DFT results

Formula  Symmetry  System  Method  Remark  Result
Ti2HfNb2C5  R3m  Ta substituting for Nb (site 2 of 2), 1 in 8  DFT (r2SCAN)  -  N(E) within ~0.4 eV of E<sub>F</sub> 0.253 states/eV per atom
LaPt3Al2  P6/mmm  Sn substituting for Al, 1 in 12  hybrid DFT (HSE06)  -  N(E) within ~0.4 eV of E<sub>F</sub> 0.299 states/eV per atom
hexagonal HfCo<sub>2</sub>Ga  P6<sub>3</sub>/mmc  point defect W<sub>Hf</sub>, 25% W-doped  hybrid DFT (HSE06)  -  N(E) within ~0.4 eV of E<sub>F</sub> 0.497 states/eV per atom
hexagonal SrPd<sub>2</sub>Ga<sub>3</sub>  P6/mmm  point defect v<sub>Sr</sub><sup>×</sup>, periodic cell with 36 atoms  DFT (PBEsol)  -  N(E) within ~0.4 eV of E<sub>F</sub> 0.497 states/eV per atom
rhombohedral Sc<sub>4</sub>IrCo<sub>2</sub>  R-3m  -  DFT-LDA  -  N(E) within ~0.4 eV of E<sub>F</sub> 0.627 states/eV per atom
tetragonal AgNi<sub>2</sub>VS<sub>4</sub>  P-42m  -  DFT (r2SCAN)  -  N(E) within ~0.4 eV of E<sub>F</sub> 0.464 states/eV per atom; spin polarisation near the Fermi level -82.54 %; highest spin magnetic moment among all atomic sites 0.753 Bohr magnetons
trigonal Pd<sub>2</sub>InS<sub>3</sub>  P-3m1  point defect C<sub>S</sub>, 1/18 substitution  DFT (PBEsol)  -  N(E) within ~0.4 eV of E<sub>F</sub> 0.343 states/eV per atom
Fe2PdB2  P4/mbm  -  DFT (PBEsol)  -  N(E) within ~0.4 eV of E<sub>F</sub> 0.725 states/eV per atom; spin polarisation near the Fermi level -27.47 %; Hill shear modulus 93.09 GPa; Hill Young's modulus E<sub>H</sub> 247.7 GPa; elastic modulus C<sub>11</sub> 365.7 GPa; elastic modulus C<sub>12</sub> 206.3 GPa
tetragonal ZrPdIn<sub>5</sub>  P4/mmm  point defect Ni<sub>Pd</sub>, 25% Ni-doped  HSE12s  -  N(E) within ~0.4 eV of E<sub>F</sub> 0.397 states/eV per atom
WReS<sub>3</sub>Se  -  two-dimensional crystal  N12  -  N(E) within ~0.4 eV of E<sub>F</sub> 0.412 states/eV per atom
Y2Rh3Si  R-3m  neutral Y-on-Rh antisite, 24-atom cell  r²SCAN+rVV10  -  N(E) within ~0.4 eV of E<sub>F</sub> 0.503 states/eV per atom
tetragonal GdPd<sub>2</sub>O<sub>4</sub>  I4<sub>1</sub>/a  point defect C<sub>i</sub><sup>×</sup>, periodic cell with 28 atoms  BEEF-vdW  -  N(E) within ~0.4 eV of E<sub>F</sub> 0.276 states/eV per atom; spin polarisation near the Fermi level 3.32 %; M<sub>tot</sub> per cell 27.88 Bohr magnetons; highest spin magnetic moment among all atomic sites 6.752 Bohr magnetons
Mg2Ta2Ir3  R-3m  neutral Ta-on-Mg antisite, 28-atom cell  hybrid DFT (HSE06)  -  N(E) within ~0.4 eV of E<sub>F</sub> 0.214 states/eV per atom
monoclinic Ti<sub>4</sub>InN  P2<sub>1</sub>/m  -  HISS  -  N(E) within ~0.4 eV of E<sub>F</sub> 0.514 states/eV per atom
monoclinic MoPt<sub>4</sub>Ni<sub>3</sub>  C2/m  point defect Pt<sub>Ni</sub><sup>×</sup> (next to 4 Ni and 8 Pt), periodic cell with 32 atoms  vdW-DF2  -  N(E) within ~0.4 eV of E<sub>F</sub> 1.342 states/eV per atom; M<sub>tot</sub> per cell 0.063 Bohr magnetons; highest spin magnetic moment among all atomic sites 0.012 Bohr magnetons
tetragonal YCuSi  P4/nmm  point defect Ga<sub>Si</sub>, 1/8 substitution  r²SCAN+rVV10+SOC  -  N(E) within ~0.4 eV of E<sub>F</sub> 0.381 states/eV per atom
trigonal La<sub>3</sub>Pt<sub>9</sub>AlB<sub>2</sub>  P-3m1  point defect Sr<sub>La</sub> (6-fold site), 1/6 substitution  hybrid DFT (HSE06)  -  N(E) within ~0.4 eV of E<sub>F</sub> 0.153 states/eV per atom
monoclinic CaYSc<sub>2</sub>Se<sub>4</sub>  P2/m  point defect Sr<sub>Ca</sub>, 1/4 substitution  DFT (PBEsol)  -  N(E) within ~0.4 eV of E<sub>F</sub> 0.492 states/eV per atom
tetragonal SrCuO<sub>2</sub>  -  point defect La<sub>Sr</sub>, 1/8 substitution  DFT (r2SCAN)  -  N(E) within ~0.4 eV of E<sub>F</sub> 0.166 states/eV per atom
tetragonal Co<sub>2</sub>NiAl  I-4m2  point defect Ni<sub>Co</sub><sup>×</sup> (site 2 of 2), periodic cell with 32 atoms  DFT (PBEsol)  -  N(E) within ~0.4 eV of E<sub>F</sub> 1.029 states/eV per atom; spin polarisation near the Fermi level -49.91 %; M<sub>tot</sub> per cell 20.29 Bohr magnetons; highest spin magnetic moment among all atomic sites 1.471 Bohr magnetons
orthorhombic ordered Hf<sub>2.5</sub>Ti<sub>2.5</sub>Ge<sub>3</sub>  Amm2  -  hybrid DFT (HSE06)  -  N(E) within ~0.4 eV of E<sub>F</sub> 0.392 states/eV per atom
trigonal IrAl<sub>6</sub>Si<sub>2</sub>  P31m  point defect Pt<sub>Ir</sub>, 1/6 substitution  DFT (r2SCAN)  doubtful  N(E) within ~0.4 eV of E<sub>F</sub> 0.242 states/eV per atom
trigonal La<sub>3</sub>Pd<sub>2</sub>CuIn<sub>3</sub>  P31m  point defect Cu<sub>In</sub><sup>×</sup>, periodic cell with 27 atoms  DFT (r2SCAN)  -  N(E) within ~0.4 eV of E<sub>F</sub> 0.586 states/eV per atom
monoclinic Sc<sub>6</sub>BSe<sub>5</sub>  C2/m  point defect v<sub>Se</sub><sup>×</sup> (site 3 of 3), periodic cell with 36 atoms  r²SCAN+D3(BJ)-ATM  -  N(E) within ~0.4 eV of E<sub>F</sub> 0.444 states/eV per atom